First-principles data

| Compound | Space group | Case | Method | Remark | Result |
|---|---|---|---|---|---|
| C6H11NO5 | P1 | +1% strain applied along the [010] axis | r²SCAN+D3(BJ) | - | E_strained − E_unstrained 0.124 meV atom⁻¹; stress along the uniaxial loading direction (positive for tension) 0.397 GPa |
| U3O8 | P-31m | sheared by +1.8% between the [1-100] and [11-20] axes | CHGNet 0.3.0 (machine-learned potential) | - | E_strained − E_unstrained 0.792 meV atom⁻¹; shearing stress 1.016 GPa |
| In3AlP2Sb2 | Amm2 | -1% uniaxial strain along [100] | PET-OMAD-S (machine-learned potential) | - | E_strained − E_unstrained 0.620 meV atom⁻¹; stress along the uniaxial loading direction (positive for tension) -0.704 GPa |
| Fe3CoPt4Ni4 | Pmm2 | sheared by +5.4% between the [001] and [100] axes | EAM (force field) | - | E_strained − E_unstrained 10.27 meV atom⁻¹; shearing stress 5.112 GPa |
| Nb3Au | Pm-3n | -3.6% biaxial strain in the (001) plane, other dimensions held | SevenNet-l3i5 (machine-learned potential) | - | E_strained − E_unstrained 66.47 meV atom⁻¹; mean in-plane stress σ_∥ (positive = tensile) -17.65 GPa |
| Hf5Zn3 | P4/mmm | under biaxial strain of -2% in the (001) plane | r2SCAN | doubtful | E_strained − E_unstrained 5.859 meV atom⁻¹ |
| Ru4CoAu4 | I4/mmm | ε_biax = -3.6% in the (100) plane, all other strains zero | PET-OMat-S (machine-learned potential) | - | E_strained − E_unstrained 58.33 meV atom⁻¹; mean in-plane stress σ_∥ (positive = tensile) -18.60 GPa |
| BaSrY2O5 | P-1 | under biaxial strain of +1.5% in the (001) plane | PBEsol | - | E_strained − E_unstrained 3.274 meV atom⁻¹; mean in-plane stress σ_∥ (positive = tensile) 2.179 GPa |
| CaRhO6Br | P312 | under biaxial strain of +2.4% in the (0001) plane | CHGNet 0.3.0 (machine-learned potential) | - | E_strained − E_unstrained 11.37 meV atom⁻¹; mean in-plane stress σ_∥ (positive = tensile) 5.538 GPa |
| ordered PbS0.2Te0.4Se0.4 | Imm2 | +0.5% strain applied along the [010] axis | PET-OMAD-S (machine-learned potential) | - | E_strained − E_unstrained 0.268 meV atom⁻¹; stress along the uniaxial loading direction (positive for tension) 0.569 GPa |
| SrCuInS3 | Cmcm | -1.5% strain applied along the [001] axis | PBEsol | - | E_strained − E_unstrained 1.082 meV atom⁻¹; stress along the uniaxial loading direction (positive for tension) -1.077 GPa |
| MgHg2Zn3Te6 | P3m1 | under biaxial strain of -2.4% in the (10-10) plane | SevenNet-l3i5 (machine-learned potential) | - | E_strained − E_unstrained 7.099 meV atom⁻¹; mean in-plane stress σ_∥ (positive = tensile) -1.435 GPa |